According to DFT-r2SCAN, CrAl3 (Pm-3m, cubic) has an imaginary part of the dielectric constant due to interband transitions at 3 eV of 15 and an imaginary part of the dielectric constant due to interband transitions at 5 eV of 15.

According to r2SCAN+rVV10, USb (R-3m, rhombohedral) has an imaginary part of the dielectric constant due to interband transitions at 3 eV of 12 and an imaginary part of the dielectric constant due to interband transitions at 5 eV of 9.8.

At the DFT-r2SCAN level, BaMgGaAl2 (Imm2, orthorhombic) shows an imaginary part of the dielectric constant due to interband transitions at 3 eV of 17 and an imaginary part of the dielectric constant due to interband transitions at 5 eV of 4.1.

According to DFT-r2SCAN, La2Ru2Ir3B4 (Fmmm, orthorhombic) has an imaginary part of the dielectric constant due to interband transitions at 3 eV of 14 and an imaginary part of the dielectric constant due to interband transitions at 5 eV of 9.7.

According to DFT-r2SCAN, YCo3Ni2 (P6/mmm, hexagonal) has an imaginary part of the dielectric constant due to interband transitions at 0.5 eV of 91, an imaginary part of the dielectric constant due to interband transitions at 0.75 eV of 67, an imaginary part of the dielectric constant due to interband transitions at 1 eV of 42, an imaginary part of the dielectric constant due to interband transitions at 1.25 eV of 31, an imaginary part of the dielectric constant due to interband transitions at 1.5 eV of 25 and an imaginary part of the dielectric constant due to interband transitions at 2 eV of 22.

According to DFT-r2SCAN, Zr2Ni6Al (P-3m1, trigonal) has an imaginary part of the dielectric constant due to interband transitions at 0.5 eV of 76, an imaginary part of the dielectric constant due to interband transitions at 0.75 eV of 55, an imaginary part of the dielectric constant due to interband transitions at 1 eV of 42, an imaginary part of the dielectric constant due to interband transitions at 1.25 eV of 34, an imaginary part of the dielectric constant due to interband transitions at 1.5 eV of 34 and an imaginary part of the dielectric constant due to interband transitions at 2 eV of 25.

At the DFT-r2SCAN level, La4Ni2Zn3 (C2/m) shows an imaginary part of the dielectric constant due to interband transitions at 0.5 eV of 103, an imaginary part of the dielectric constant due to interband transitions at 0.75 eV of 56, an imaginary part of the dielectric constant due to interband transitions at 1 eV of 41, an imaginary part of the dielectric constant due to interband transitions at 1.25 eV of 31, an imaginary part of the dielectric constant due to interband transitions at 1.5 eV of 27 and an imaginary part of the dielectric constant due to interband transitions at 2 eV of 19.

According to DFT-r2SCAN, LaMg6Cu6 (Immm, orthorhombic) has an imaginary part of the dielectric constant due to interband transitions at 3 eV of 7.5 and an imaginary part of the dielectric constant due to interband transitions at 5 eV of 4.3.

At the DFT-r2SCAN level, Ta2Mo (Cmcm, orthorhombic) shows an imaginary part of the dielectric constant due to interband transitions at 0.5 eV of 93, an imaginary part of the dielectric constant due to interband transitions at 0.75 eV of 45, an imaginary part of the dielectric constant due to interband transitions at 1 eV of 35, an imaginary part of the dielectric constant due to interband transitions at 1.25 eV of 23, an imaginary part of the dielectric constant due to interband transitions at 1.5 eV of 23 and an imaginary part of the dielectric constant due to interband transitions at 2 eV of 21.

At the DFT-r2SCAN level, Ca2YAg9 (R-3m, rhombohedral) shows an imaginary part of the dielectric constant due to interband transitions at 0.5 eV of 115, an imaginary part of the dielectric constant due to interband transitions at 0.75 eV of 58, an imaginary part of the dielectric constant due to interband transitions at 1 eV of 28, an imaginary part of the dielectric constant due to interband transitions at 1.25 eV of 16, an imaginary part of the dielectric constant due to interband transitions at 1.5 eV of 11 and an imaginary part of the dielectric constant due to interband transitions at 2 eV of 5.6.

According to DFT-r2SCAN, MgRh2 (P63/mmc, hexagonal) has an imaginary part of the dielectric constant due to interband transitions at 3 eV of 18 and an imaginary part of the dielectric constant due to interband transitions at 5 eV of 5.5.

According to DFT-r2SCAN, Mg3PtGa3 (C2/m) has an imaginary part of the dielectric constant due to interband transitions at 0.5 eV of 88, an imaginary part of the dielectric constant due to interband transitions at 0.75 eV of 62, an imaginary part of the dielectric constant due to interband transitions at 1 eV of 44, an imaginary part of the dielectric constant due to interband transitions at 1.25 eV of 33, an imaginary part of the dielectric constant due to interband transitions at 1.5 eV of 25 and an imaginary part of the dielectric constant due to interband transitions at 2 eV of 24.